DFT results

r²SCAN run on Ca1 S5 Sr4(100) slab (I4/mmm), film thickness 6.3 Å finished: electron affinity = 2.2 eV
GGA-PBEsol run on Cs2 F5 Mo1 O1(100) slab (I4mm), film thickness 12.9 Å finished: electron affinity = 3.4 eV
r²SCAN run on YTlSSe (P63mc), (11-20) surface, 10.1 Å film finished: electron affinity = 2.4 eV
r2SCAN+rVV10 run on Pt2 Se8 Sn1 V1 (C2/m), two-dimensional crystal, 2-layer finished: electron affinity = 5.2 eV
r²SCAN run on Mg2 N2 Zn1(110) slab (I4/mmm), film thickness 11.1 Å finished: electron affinity = 3.2 eV
r2SCAN+rVV10 run on Ni1 Pb1 Th1(110) slab (F4̄3m), film thickness 13.9 Å finished: electron affinity = 3.5 eV
r²SCAN run on Ge1 Se1 Sn1 Te1(010) slab (R3m), film thickness 8.3 Å finished: electron affinity = 4.0 eV
SCAN+rVV10 run on NiAs-type BaO (P63/mmc), (11-20) surface, 3.7 Å film finished: electron affinity = 0.7 eV; vs measured: BaO (Fm-3m): electron affinity = 0.57 eV
optB88-vdW run on Sn4PtS8Se2 (Cm), sheet, 1 layer finished: electron affinity = 5.4 eV
r²SCAN run on Pb4 Se1 Sn1 Te4(110) slab (I4mm), film thickness 6.4 Å finished: electron affinity = 3.3 eV
HISS+SOC run on Ga4 In1 Sb5(100) slab (I4̄), film thickness 19.6 Å finished: electron affinity = 3.9 eV
HISS+SOC run on Th2N2S (P-3m1), (11-20) surface, 8.0 Å film finished: electron affinity = 1.7 eV
SCAN+rVV10 run on Hf3 Se8 Sn1 (P2/m), two-dimensional crystal, 1-layer-thick film finished: electron affinity = 5.8 eV
r²SCAN run on Hg2 Se3 Zn1(112̄0) slab (P3m1), film thickness 8.4 Å finished: electron affinity = 4.5 eV
LDA run on Cd1 Rb2 S4 Zn2(010) slab (C2/m), film thickness 3.9 Å finished: electron affinity = 1.9 eV
HSE06 run on As4 Bi1 La5(110) slab (I4/mmm), film thickness 6.2 Å finished: electron affinity = 3.6 eV
r²SCAN run on O6 Pb1 Ru1 Te1(112̄0) slab (P312), film thickness 5.3 Å finished: electron affinity = 5.3 eV
LDA run on Au2BrI (P42cm), sheet, 4 layers (remark: doubtful) finished: electron affinity = 3.3 eV
r2SCAN+SOC run on Ge1 La1 Se1 Y1(112̄0) slab (R3m), film thickness 4.2 Å finished: electron affinity = 2.9 eV
r²SCAN run on As1 Fr1 Li2(010) slab (Pmmn), film thickness 17.6 Å finished: electron affinity = 1.8 eV
HSE06 run on As1 In4 N3(112̄0) slab (P3m1), film thickness 9.2 Å finished: electron affinity = 4.5 eV
GGA-PBEsol run on Ag1 Rb1 S3(001) slab (C2/c), film thickness 10.5 Å finished: electron affinity = 3.3 eV
r²SCAN run on Al2 As1 Bi1(110) slab (I4̄2d), film thickness 4.3 Å finished: electron affinity = 3.5 eV
MS1 run on Hg1 K2 Se4 Sn1(100) slab (I4̄2m), film thickness 12.0 Å finished: electron affinity = 3.6 eV